Computed values

CsICl6 in R-3m, rhombohedral, (11-20) face, 20.0 Å thick by HSEsol → ionization energy 7.71 eV
ZnIn2Se2S2 in Cmm2, orthorhombic by LDA → average volume per atom 23.9 Å^3/atom
TiMoCu in P4/nmm, tetragonal, neutral antisite Mo on the Cu sublattice (Mo_Cu), supercell of 24 atoms by HISS → D(E) averaged from about 0.4 eV below to about 0.4 eV above EF 0.403 states/eV per atom
AuCuInSn3 in P3m1, neutral Au vacancy (next to 1 Au, 1 Cu and 6 Sn), 36-atom cell, from the pure elements by vdW-DF-cx (remark: doubtful: it includes the strain energy of another functional's geometry) → E_form 0.76 eV
InGa3AlSb5 in Cm, (010) surface, 8.8 Å film by HISS+SOC → CBM depth below vacuum 3.81 eV
Mo3Al2C in P4132, cubic, Zr at the Mo position (Zr_Mo), 1 of 12 replaced by LDA (remark: doubtful: it includes the strain energy of another functional's geometry) → substitution energy E_sub -0.94 eV
Ca2Y3LuO8 in Cm by MACE-MPA-0 (machine-learned potential) → VRH shear modulus G 44.70 GPa, Young's modulus E in the Hill approximation 119.3 GPa, frequency of the highest optical mode at Γ in the computed cell 586.6 1/cm, energy of mixing ΔE_mix (reference states: CaLu2O4 and CaY2O4, both in space group Cmcm) 1.803 meV/atom, Poisson's ratio νH in the Hill approximation 0.335, longitudinal acoustic velocity (polycrystalline average) 5.758 km s⁻¹
Cr in Pm-3n, Na substituting for Cr (12-fold site), 1 in 32 by optB88-vdW → D(E) averaged from about 0.4 eV below to about 0.4 eV above EF 0.972 states/eV per atom
MgCd2CuO4 in Cmmm, orthorhombic by PBEsol → incompressibility 138 GPa
Sc3ZrO in Cm, monoclinic, neutral O-site vacancy (V_O) (next to 6 Sc), 30 atoms per supercell, pure elements as reference by vdW-DF (remark: doubtful: it includes the strain energy of another functional's geometry) → E_form 6.31 eV
dihafnium silicide in P-62m, hexagonal by PBEsol → formation energy -0.72 eV atom⁻¹ [observed: Hf2Si (I4/mcm): formation enthalpy -190 kJ/mol (298 K)]
Ba3Rh in Cmcm, orthorhombic, (100) face, 10.6 Å thick by r2SCAN → ⟨dNN⟩ 2.944 Å, film thickness (nucleus to nucleus) 10.01 Å, min. internuclear distance 2.586 Å
MoInO4 in Cmmm, orthorhombic by PBEsol → formation energy -1.77 eV atom⁻¹
Si6Ge5Sn in Pm, B substituting for Si (site 4 of 6), 1 in 24 by GFN1-xTB (tight binding) → calculated electronic gap between occupied and empty levels 0.000 eV
La4RuIr in Cmmm, orthorhombic, (010) face, 14.2 Å thick by r2SCAN → work function 2.66 eV
Sc6S5 in C2/m, monoclinic, (110) face, 10.3 Å thick by r2SCAN → work function 2.91 eV
Bi2Te3-type indium(III) telluride, Ge at the Te position (Ge_Te) (6-fold site), 1 of 21 replaced by HSE06+D3(BJ) → D(E) averaged from about 0.4 eV below to about 0.4 eV above EF 0.306 states/eV per atom
SiGe2N4 in P21/m, monoclinic, (010) face, 6.0 Å thick by SCAN → CBM depth below vacuum 4.78 eV
Rb4Sn2Te9I in P1, far pair by LDA → calculated width of the largest electronic gap close to EF 0.280 eV, calculated electronic gap between occupied and empty levels 0.280 eV
In5PAs2Sb2 in Imm2, orthorhombic, (100) face, 6.6 Å thick by r2SCAN → surface energy γ 0.55 J m⁻²
SrTeO4 in P2/c, (010) surface, 12.1 Å film by r2SCAN → ionization energy 5.81 eV
CZTS in P-42m, tetragonal by r2SCAN → a-axis length 5.404 Å, c 5.424 Å
Ni3GeTe2 in P63/mmc, hexagonal, 2D sheet, 2 monolayers by r²SCAN+rVV10 → D(E) averaged from about 0.2 eV below to about 0.2 eV above EF 0.542 states/eV per atom
In2AlN3 in P-3m1 by r2SCAN → a-axis length 3.148 Å, c 7.799 Å, density 7.409 g/cm^3, ⟨dNN⟩ 2.203 Å, min. internuclear distance 2.125 Å